Simulation summary

crystal & space group & system & theory & G (small strain) [GPa] \\
\hline
titanium(III) nitride & Fm-3m, No. 225 & in shear on (111) along [1-10], other stresses relaxed & r²SCAN & 223 \\